Computed values

Calculations on a surface Ti atom (bonded to 5 Si, and to Cl of the adsorbate; 0.1 Å above the adsorbate-free surface's top heavy atom) beside reacted HCl (split into Cl (on Ti) and H (on Si and Ti)) on bare TiSi2 (001) substrate (C54 phase) (adsorbate coverage of 0.64 per nm²) with r²SCAN+rVV10 (remark: the thin slab distorts; the surface is metastable, as it has a lower form; includes a rearrangement of the slab; other products may be lower) yield a d_min(Ti–Si) of 2.62 angstrom, a maximum bond distance r_max(Ti–Si) of 2.80 angstrom and a r(Ti_surf–Cl_ads) of 2.49 angstrom.